{"compound": "Hg7Rb2", "space_group": "P-3m1, No. 164", "method": "DFT (r2SCAN)", "unscreened free-electron (Drude) plasma energy [eV]": 3.51, "minimum unscreened plasma energy over polarizations [eV]": 3.44, "first (lowest) plasmon energy [eV]": 6.54, "opaque-surface solar absorptance α_sol [%]": 50, "visible transmittance T_vis at a film thickness of 10 nm [%]": 42, "spectral extent of optical hyperbolicity [eV]": 0.00}
{"compound": "Au3PtCa2Ge4", "space_group": "P-4m2, No. 115", "method": "DFT (r2SCAN)", "unscreened free-electron (Drude) plasma energy [eV]": 5.17, "minimum unscreened plasma energy over polarizations [eV]": 4.12, "first (lowest) plasmon energy [eV]": 13.77, "localized surface plasmon resonance quality factor −ε1/ε2 at 633 nm": 0.73, "opaque-surface solar absorptance α_sol [%]": 35, "visible transmittance T_vis at a film thickness of 10 nm [%]": 42}
{"compound": "In5NiSr", "space_group": "P4/mmm, No. 123", "method": "DFT (r2SCAN)", "unscreened free-electron (Drude) plasma energy [eV]": 5.42, "minimum unscreened plasma energy over polarizations [eV]": 4.78, "first (lowest) plasmon energy [eV]": 11.57, "localized surface plasmon resonance quality factor −ε1/ε2 at 633 nm": 0.54, "opaque-surface solar absorptance α_sol [%]": 29, "visible transmittance T_vis at a film thickness of 10 nm [%]": 17}
{"compound": "ScAg2In", "space_group": "Fm-3m", "method": "DFT (r2SCAN)", "unscreened free-electron (Drude) plasma energy [eV]": 4.65, "first (lowest) plasmon energy [eV]": 11.46, "localized surface plasmon resonance quality factor −ε1/ε2 at 633 nm": 0.18, "opaque-surface solar absorptance α_sol [%]": 47, "visible transmittance T_vis at a film thickness of 10 nm [%]": 36, "interband ε2 averaged over 800–2500 nm": 18}
{"compound": "Rh5Sc2Te", "space_group": "Pbam, No. 55", "method": "DFT (r2SCAN)", "unscreened free-electron (Drude) plasma energy [eV]": 2.47, "minimum unscreened plasma energy over polarizations [eV]": 1.69, "first (lowest) plasmon energy [eV]": 12.42, "opaque-surface solar absorptance α_sol [%]": 42, "visible transmittance T_vis at a film thickness of 10 nm [%]": 15, "spectral extent of optical hyperbolicity [eV]": 0.00}
{"compound": "InZn3Ba4", "space_group": "I4/mmm, No. 139", "method": "DFT (r2SCAN)", "unscreened free-electron (Drude) plasma energy [eV]": 3.67, "first (lowest) plasmon energy [eV]": 3.56, "extent of the optically clear region above the plasmon energy [eV]": 0.00, "localized surface plasmon resonance quality factor −ε1/ε2 at 633 nm": 0.50, "opaque-surface solar absorptance α_sol [%]": 36, "visible transmittance T_vis at a film thickness of 10 nm [%]": 35}
{"compound": "La4Sn", "space_group": "Imma", "method": "DFT (r2SCAN)", "unscreened free-electron (Drude) plasma energy [eV]": 2.51, "minimum unscreened plasma energy over polarizations [eV]": 2.07, "first (lowest) plasmon energy [eV]": 10.02, "localized surface plasmon resonance quality factor −ε1/ε2 at 633 nm": 0.35, "opaque-surface solar absorptance α_sol [%]": 35, "visible transmittance T_vis at a film thickness of 10 nm [%]": 22}
{"compound": "CoFeMnTa", "space_group": "F-43m, No. 216", "method": "DFT (r2SCAN)", "unscreened free-electron (Drude) plasma energy [eV]": 3.62, "first (lowest) plasmon energy [eV]": 17.09, "opaque-surface solar absorptance α_sol [%]": 44, "visible transmittance T_vis at a film thickness of 10 nm [%]": 15, "interband ε2 averaged over 800–2500 nm": 29}